| Crystal | Space group | Case | Functional | Remark | Result |
|---|---|---|---|---|---|
| SrAl2Te4 | P4/nbm | -3% equibiaxial strain in (110) | PBEsol | - | strain energy per atom 12.90 meV per atom; average of the two in-plane principal stresses (tension taken as positive) -2.269 GPa |
| BaSrCrTaO6 | F-43m | at 8 GPa | PBEsol+U | not the ground state | maximum spin magnetic moment on a single atom 2.678 Bohr magnetons |
| TlCoCl3 | P63/mmc | - | PET-OMat-S (machine-learned potential) | - | lowest optical phonon frequency at Γ (imaginary shown as negative) -27.38 cm⁻¹ |
| Cs2Rb2OBr2 | I4/mmm | - | r²SCAN+D3(BJ)-ATM | - | average volume per atom 38.2 Å³ per atom |
| Ta3Pd2 | I4/mmm | - | r²SCAN+SOC | - | near-Fermi-level density of states (DOS, window half-width ≈ 0.4 eV) 0.702 states/eV per atom |
| LaCuSb | I41md | lattice parameters set to LaPtSb values | MS-PBEl | - | near-Fermi-level density of states (DOS, window half-width ≈ 0.2 eV) 0.645 states/eV per atom |
| CsRbThGeS4 | P2/m | - | mBEEF | - | harmonic average of the effective mass of holes over crystal directions 0.744 mₑ |
| CsLiS | P-6m2 | - | PBEsol | doubtful | harmonic average of the effective mass of holes over crystal directions 1.408 mₑ |
| Ag2HgSnTe4 | I-42m | - | PET-OMat-S (machine-learned potential) | - | lowest optical phonon frequency at Γ (imaginary shown as negative) 25.56 cm⁻¹ |
| Cu3Sn | P63/mmc | - | PET-OMAD-S (machine-learned potential) | - | lowest optical phonon frequency at Γ (imaginary shown as negative) 52.42 cm⁻¹ |
| Sr2OTe | P4/nmm | - | PBEsol | without LO-TO splitting | highest phonon wavenumber at q = 0 (without LO–TO splitting) 397 cm⁻¹ |
| Mn2FeGe3 | Cmmm | - | HSE12 | - | near-Fermi-level density of states (DOS, window half-width ≈ 0.4 eV) 0.314 states/eV per atom; spin polarization near EF 4.07 %; maximum spin magnetic moment on a single atom 3.648 Bohr magnetons |